Calculated properties

Task: estimate the HSE06 result for ZrIrBi [F-43m].
Answer: theoretical smallest direct gap 0.98 eV

Task: estimate the r2SCAN, for the best-conducting or the mean polarisation result for rhombohedral Y₂MgAl₃ [R3̄m, no. 166] (remark: above a zero of ε1 at 1.24 eV that is too damped to count).
Answer: energy of the first plasmon for the polarisation of highest conductivity or averaged over polarisations 13.77 eV

Task: estimate the r2SCAN result for Rb2Ti2O5 [C2/m].
Answer: static dielectric constant ε_0 11.1

Task: estimate the r2SCAN+rVV10 result for Ag3TeI [Pmmn].
Answer: crystallographic density D_x 7.29 g/cm3, decomposition energy ΔE_d (compound minus competing phases) 4 meV/atom and cohesive energy (E_coh) 2.84 eV per atom